r2SCAN+rVV10 predicts that CsLiSnAs2 (C2/m) has an electron mass (along b) of 0.091 m_e, an electron mass (at 16° from [101]) of 0.32 m_e and an electron mass (along [10−1]) of 0.42 m_e.